Calculated properties

| crystal | symmetry | functional | remark | net magnetic moment μ [μ_B/atom] |
|---|---|---|---|---|
| Mn4FePtNi4 | P4/m, no. 83 | HSE06 | doubtful: it relaxed to a cell whose proportions differ from the given one's by over 8% | 2.58 |
| Li3RhO4 | I4/mmm, no. 139 | vdW-DF2 | - | 0.25 |